Simulation summary

We ran r2SCAN on TaZn16 in Cmcm and found that its electrons per atom (filled shells, Ta 5d) is 5.2, its band centre from the Fermi level (filled shells, Ta 5d) is -2.27 eV, its electrons per atom (filled shells, Zn 3d) is 10 and its band centre from the Fermi level (filled shells, Zn 3d) is -7.98 eV.
When C12H2AgCl2N4 in P2/c, monoclinic is calculated with r2SCAN+rVV10, the electrons per atom (filled shells, H 1s) is 0.6, the band centre from the Fermi level (filled shells, H 1s) is -6.83 eV, the electrons per atom (filled shells, Cl 3p) is 5.0 and the band centre from the Fermi level (filled shells, Cl 3p) is -4.40 eV.
When SrLaMnFeO6 in Pmma is calculated with r2SCAN+U, the electrons per atom (filled shells, La 5d) is 1.1, the band centre from the valence band top (filled shells, La 5d) is -3.07 eV, the electrons per atom (filled shells, La 4f) is 0.2, the band centre from the valence band top (filled shells, La 4f) is -2.16 eV, the electrons per atom (filled shells, Mn 3d) is 4.8 and the band centre from the valence band top (filled shells, Mn 3d) is -4.34 eV.
When Ba2RhZn in P63/mmc is calculated with r2SCAN+rVV10, the electrons per atom (filled shells, Ba 5p) is 6.0, the band centre from the Fermi level (filled shells, Ba 5p) is -14.16 eV, the electrons per atom (filled shells, Rh 4d) is 9.0, the band centre from the Fermi level (filled shells, Rh 4d) is -1.93 eV, the electrons per atom (filled shells, Zn 3d) is 10 and the band centre from the Fermi level (filled shells, Zn 3d) is -7.28 eV.
When SrYIn2 in P4/mmm, tetragonal is calculated with r2SCAN, the electrons per atom (filled shells, Y 4d) is 2.1, the band centre from the Fermi level (filled shells, Y 4d) is -2.04 eV, the electrons per atom (filled shells, In 5s) is 1.4, the band centre from the Fermi level (filled shells, In 5s) is -5.51 eV, the electrons per atom (filled shells, In 5p) is 2.5 and the band centre from the Fermi level (filled shells, In 5p) is -1.77 eV.
We ran r2SCAN on YMnGa2 in Cmcm, orthorhombic and found that its electrons per atom (filled shells, Y 4d) is 2.2, its band centre from the Fermi level (filled shells, Y 4d) is -2.29 eV, its electrons per atom (filled shells, Mn 3d) is 5.5, its band centre from the Fermi level (filled shells, Mn 3d) is -3.10 eV, its electrons per atom (filled shells, Ga 4s) is 1.1 and its band centre from the Fermi level (filled shells, Ga 4s) is -6.70 eV.
We ran r2SCAN on Sc4V2Zn3C3 in C2/c, monoclinic and found that its electrons per atom (filled shells, Sc 3d) is 1.9, its band centre from the Fermi level (filled shells, Sc 3d) is -1.97 eV, its electrons per atom (filled shells, V 3d) is 3.9, its band centre from the Fermi level (filled shells, V 3d) is -2.12 eV, its electrons per atom (filled shells, Zn 3d) is 9.9 and its band centre from the Fermi level (filled shells, Zn 3d) is -7.08 eV.
When CaScIn2 in P4/mmm, tetragonal is calculated with r2SCAN, the electrons per atom (filled shells, Sc 3d) is 1.9, the band centre from the Fermi level (filled shells, Sc 3d) is -1.62 eV, the electrons per atom (filled shells, In 5s) is 1.4, the band centre from the Fermi level (filled shells, In 5s) is -5.66 eV, the electrons per atom (filled shells, In 5p) is 2.6 and the band centre from the Fermi level (filled shells, In 5p) is -2.16 eV.
When Sr3LaMn2W2O12 in P1, triclinic is calculated with r2SCAN+U, the electrons per atom (filled shells, La 5d) is 1.1, the band centre from the valence band top (filled shells, La 5d) is -4.81 eV, the electrons per atom (filled shells, La 4f) is 0.2, the band centre from the valence band top (filled shells, La 4f) is -3.75 eV, the electrons per atom (filled shells, Mn 3d) is 5.2 and the band centre from the valence band top (filled shells, Mn 3d) is -3.18 eV.
When Sc8As4S3 in C2/m, monoclinic is calculated with r2SCAN, the electrons per atom (filled shells, Sc 3d) is 1.9, the band centre from the Fermi level (filled shells, Sc 3d) is -2.94 eV, the electrons per atom (filled shells, As 4s) is 1.6, the band centre from the Fermi level (filled shells, As 4s) is -11.55 eV, the electrons per atom (filled shells, As 4p) is 4.1 and the band centre from the Fermi level (filled shells, As 4p) is -3.38 eV.
We ran r2SCAN on KPtAtO6 in P312 and found that its electrons per atom (filled shells, K 3p) is 6.0, its band centre from the valence band top (filled shells, K 3p) is -11.16 eV, its electrons per atom (filled shells, Pt 5d) is 7.4, its band centre from the valence band top (filled shells, Pt 5d) is -3.94 eV, its electrons per atom (filled shells, At 6p) is 1.7 and its band centre from the valence band top (filled shells, At 6p) is -5.87 eV.
We ran r2SCAN on Ca2Ni4AlSn3 in P-4m2, tetragonal and found that its electrons per atom (filled shells, Sn 5p) is 3.3 and its band centre from the Fermi level (filled shells, Sn 5p) is -2.94 eV.
When MnFe14Ga in Cmmm, orthorhombic is calculated with r2SCAN, the electrons per atom (filled shells, Mn 3d) is 5.8, the band centre from the Fermi level (filled shells, Mn 3d) is -1.83 eV, the electrons per atom (filled shells, Fe 3d) is 6.8, the band centre from the Fermi level (filled shells, Fe 3d) is -2.33 eV, the electrons per atom (filled shells, Ga 4s) is 1.3 and the band centre from the Fermi level (filled shells, Ga 4s) is -7.60 eV.
We ran r2SCAN on Sc4RhCu2Zn in R-3m, rhombohedral and found that its electrons per atom (filled shells, Zn 3d) is 9.9 and its band centre from the Fermi level (filled shells, Zn 3d) is -7.25 eV.
We ran r2SCAN+rVV10 on C11H10Cl2N2O4 in P-1, triclinic and found that its electrons per atom (filled shells, N 2p) is 3.3, its band centre from the valence band top (filled shells, N 2p) is -5.57 eV, its electrons per atom (filled shells, Cl 3p) is 5.1 and its band centre from the valence band top (filled shells, Cl 3p) is -3.48 eV.
When TiCrPd14 in P4/mmm, tetragonal is calculated with r2SCAN, the electrons per atom (filled shells, Ti 3d) is 2.6, the band centre from the Fermi level (filled shells, Ti 3d) is -2.66 eV, the electrons per atom (filled shells, Cr 3d) is 4.8, the band centre from the Fermi level (filled shells, Cr 3d) is -1.82 eV, the electrons per atom (filled shells, Pd 4d) is 9.3 and the band centre from the Fermi level (filled shells, Pd 4d) is -2.69 eV.
When LaY2Au2Zn2Si4 in Immm, orthorhombic is calculated with r2SCAN, the electrons per atom (filled shells, La 5d) is 2.5, the band centre from the Fermi level (filled shells, La 5d) is -2.41 eV, the electrons per atom (filled shells, La 4f) is 0.2, the band centre from the Fermi level (filled shells, La 4f) is -1.99 eV, the electrons per atom (filled shells, Y 4d) is 2.3 and the band centre from the Fermi level (filled shells, Y 4d) is -2.41 eV.
When Ta2FePdSn2 in I-42d, tetragonal is calculated with r2SCAN, the electrons per atom (filled shells, Sn 5s) is 1.3, the band centre from the valence band top (filled shells, Sn 5s) is -7.99 eV, the electrons per atom (filled shells, Sn 5p) is 3.0 and the band centre from the valence band top (filled shells, Sn 5p) is -3.01 eV.
We ran r2SCAN on KPdF4 in Cmcm, orthorhombic and found that its electrons per atom (filled shells, K 3p) is 6.0, its band centre from the valence band top (filled shells, K 3p) is -11.42 eV, its electrons per atom (filled shells, Pd 4d) is 7.9, its band centre from the valence band top (filled shells, Pd 4d) is -3.11 eV, its electrons per atom (filled shells, F 2p) is 5.6 and its band centre from the valence band top (filled shells, F 2p) is -4.00 eV.
We ran r2SCAN on DyHoO2Te in P21/m, monoclinic and found that its electrons per atom (filled shells, Dy 5d) is 1.4, its band centre from the valence band top (filled shells, Dy 5d) is -4.13 eV, its electrons per atom (filled shells, Ho 5d) is 1.4, its band centre from the valence band top (filled shells, Ho 5d) is -4.08 eV, its electrons per atom (filled shells, O 2p) is 4.9 and its band centre from the valence band top (filled shells, O 2p) is -4.20 eV.
We ran r2SCAN on CaTlH in P4/nmm, tetragonal and found that its electrons per atom (filled shells, Tl 6s) is 1.6, its band centre from the Fermi level (filled shells, Tl 6s) is -6.18 eV, its electrons per atom (filled shells, Tl 6p) is 2.1, its band centre from the Fermi level (filled shells, Tl 6p) is -2.22 eV, its electrons per atom (filled shells, H 1s) is 1.6 and its band centre from the Fermi level (filled shells, H 1s) is -4.24 eV.
We ran r2SCAN+rVV10 on Ba2GeTe2Se2 in P21/m, monoclinic and found that its electrons per atom (filled shells, Ba 5p) is 6.0, its band centre from the valence band top (filled shells, Ba 5p) is -12.98 eV, its electrons per atom (filled shells, Ge 4s) is 1.3, its band centre from the valence band top (filled shells, Ge 4s) is -9.47 eV, its electrons per atom (filled shells, Ge 4p) is 2.4 and its electrons per atom (filled shells, Te 5s) is 1.8.
When La5As4N in I4, tetragonal is calculated with r2SCAN+rVV10, the electrons per atom (filled shells, La 5d) is 1.8, the band centre from the valence band top (filled shells, La 5d) is -2.07 eV, the electrons per atom (filled shells, La 4f) is 0.2, the band centre from the valence band top (filled shells, La 4f) is -1.18 eV, the electrons per atom (filled shells, As 4s) is 1.5 and the band centre from the valence band top (filled shells, As 4s) is -9.45 eV.
We ran r2SCAN on ScCu2Si in Cmcm, orthorhombic and found that its electrons per atom (filled shells, Sc 3d) is 2.0, its band centre from the Fermi level (filled shells, Sc 3d) is -2.04 eV, its electrons per atom (filled shells, Cu 3d) is 9.7, its band centre from the Fermi level (filled shells, Cu 3d) is -3.45 eV, its electrons per atom (filled shells, Si 3p) is 3.5 and its band centre from the Fermi level (filled shells, Si 3p) is -3.37 eV.